crystal  space group  functional  result
hexagonal ScCuSi (scandium copper silicide)  P-62m  DFT-r2SCAN  average atomic basin volume of scandium from Bader analysis 10.8 Å^3; average atomic basin volume of copper from Bader analysis 14.8 Å^3; average atomic basin volume of silicon from Bader analysis 20.7 Å^3
monoclinic Rb3Tl2AgCl6 (rubidium thallium silver chloride)  C2/m  r²SCAN+rVV10  average atomic basin volume of rubidium from Bader analysis 28.1 Å^3; average atomic basin volume of thallium from Bader analysis 32.1 Å^3; average atomic basin volume of silver from Bader analysis 21.7 Å^3; average atomic basin volume of chlorine from Bader analysis 33.6 Å^3